Calculated properties

Calculations on a neutral In vacancy (site 3 of 8) in In8P4As3Sb (space group Cm) (32-atom cell, from the pure elements) with DFT (r2SCAN) (remark: doubtful) yield a formation energy of 4.3 eV.
Calculations on a neutral S vacancy (site 3 of 4) in Mg2Zn3S4Se (space group Cm) (30-atom cell, from the pure elements) with DFT (LDA) (remark: doubtful: it includes the strain energy of another functional's geometry) yield a formation energy of 4.4 eV.
With SevenNet-l3i5 (machine-learned potential), we obtain for a neutral silicon vacancy (next to 1 Ir and 8 Ni) in Ni3IrSi2 (space group Pmc21, orthorhombic) (24-atom cell, from the pure elements) a formation energy of 2.5 eV.
Calculations on a neutral aluminum vacancy (site 2 of 2) in Al2GaIn3P6 (space group Pm, monoclinic) (24-atom cell, from the pure elements) with DFT (LDA) (remark: doubtful: it includes the strain energy of another functional's geometry) yield a formation energy of 5.0 eV.
Calculations on a neutral phosphorus vacancy (site 4 of 5) in In7P5Sb2 (space group P1, triclinic) (28-atom cell, from the pure elements) with r2SCAN+rVV10+SOC (remark: doubtful: it includes the strain energy of another functional's geometry) yield a formation energy of 2.7 eV.
With DFT (r2SCAN), we obtain for a neutral silver vacancy (site 2 of 2) in AgS2 (space group Cc, monoclinic) (36-atom cell, S-rich) a formation energy of 1.0 eV.
With rMS-RPBEl, we obtain for a neutral hafnium vacancy in SnPdRhHf (space group F-43m, cubic) (32-atom cell, from the pure elements) (remark: doubtful: it includes the strain energy of another functional's geometry) a formation energy of 2.2 eV.
With DFT (PBEsol), we obtain for a neutral silicon vacancy in Ca5Si2Bi (space group Fmmm, orthorhombic) (32-atom cell, from the pure elements) a formation energy of 2.3 eV.
Calculations on a neutral O vacancy in rhombohedral KNbO3 (space group R3m) (35-atom cell, from the pure elements) with MACE-MPA-0 (machine-learned potential) yield a formation energy of 4.3 eV.
With DFT (r2SCAN), we obtain for a neutral phosphorus antisite on the cobalt site in CoMnP6 (space group C2/m, monoclinic) (32-atom cell, from the pure elements) a formation energy of 2.3 eV.
With vdW-DF-cx, we obtain for a neutral mercury antisite on the cadmium site (site 3 of 5) in ordered Cd0.625Hg0.25Zn0.125S (space group P1, triclinic) (32-atom cell, from the pure elements) (remark: doubtful: it includes the strain energy of another functional's geometry) a formation energy of 0.7 eV.
With r2SCAN+D4, we obtain for a neutral Al vacancy (site 3 of 4) in GaAl7P8 (space group P-42m) (64-atom cell, from the pure elements) a formation energy of 5.5 eV.
With r2SCAN+D3(BJ)-ATM, we obtain for a neutral tellurium vacancy (site 4 of 5) in ordered Hg0.875Zn0.125Te (space group Amm2, orthorhombic) (32-atom cell, from the pure elements) a formation energy of 1.5 eV.
Calculations on a neutral oxygen interstitial defect in CoLiNa2H6 (space group P-3m1, trigonal) (60-atom cell, from the pure elements) with DFT (LDA) (remark: doubtful: it includes the strain energy of another functional's geometry) yield a formation energy of -2.9 eV.
Calculations on a neutral gold vacancy in AuTi2 (space group I4/mmm, tetragonal) (27-atom cell, Ti-rich) with r2SCAN+SOC (remark: doubtful: it includes the strain energy of another functional's geometry) yield a formation energy of 0.9 eV.
With r2SCAN+rVV10, we obtain for a neutral rhodium vacancy in Ga5Co4Rh (space group P4/mmm, tetragonal) (40-atom cell, from the pure elements) (remark: doubtful: it includes the strain energy of another functional's geometry) a formation energy of 1.5 eV.
With DFT (PBEsol), we obtain for a neutral hydrogen interstitial defect in Ti3Nb2C5 (space group C2/m, monoclinic) (30-atom cell, from the pure elements) a formation energy of 1.1 eV.
Calculations on neutral interstitial gallium in Ga2AuSe4 (space group P-42m, tetragonal) (28-atom cell, from the pure elements) with DFT (PBEsol) yield a formation energy of -1.5 eV.
With hybrid DFT (HSE06), we obtain for a neutral copper antisite on the magnesium site in CuIr2Sc4Mg (space group R-3m, rhombohedral) (32-atom cell, from the pure elements) (remark: doubtful: it includes the strain energy of another functional's geometry) a formation energy of -0.5 eV.
With DFT (PBEsol), we obtain for a neutral palladium antisite on the iron site (next to 10 Ni and 2 Pt) in Ni7PdPtFe3 (space group Pmm2, orthorhombic) (48-atom cell, from the pure elements) a formation energy of 0.4 eV.
Calculations on a neutral Ba vacancy in Ba2RhIr3Sn4 (space group P-4m2) (30-atom cell, from the pure elements) with DFT (r2SCAN) yield a formation energy of 3.6 eV.
With rev-vdW-DF2, we obtain for a neutral silver antisite on the tin site (4-fold site) in ordered BaAg2Sn1.5Ge0.5 (space group P-4m2, tetragonal) (30-atom cell, from the pure elements) (remark: doubtful: it includes the strain energy of another functional's geometry) a formation energy of 0.4 eV.
With SevenNet-l3i5 (machine-learned potential), we obtain for a neutral germanium vacancy (site 3 of 3) in ordered Sn0.125Ge0.875 (space group R3, rhombohedral) (32-atom cell, Ge-rich) a formation energy of 0.7 eV.
With PET-MAD-S 1.6 (machine-learned potential), we obtain for a neutral Te vacancy in Mg2Cd2S3Te (space group Cmmm) (32-atom cell, from the pure elements) a formation energy of 1.6 eV.